Simulation summary

Calculations on a N dopant on an O site paired with a N dopant on an O site in rutile SnO2 (charge 0, spin 1, approx. C2h) with DD-PBE0 on HSE06 geometries yield a net spin on all the N atoms of 1.87 electrons, a net spin on all the O atoms of 0.16 electrons and a net spin on all the Sn atoms of -0.03 electrons.
Calculations on N on O's site next to S on O's site in wurtzite ZnO (P63mc) (charge 0, spin 1/2, about Cs symmetry) with DFT-HSE06 yield a net spin on all the N atoms of 0.68 electrons, a net spin on all the O atoms of 0.09 electrons, a net spin on all the S atoms of 0.11 electrons and a net spin on all the Zn atoms of 0.12 electrons.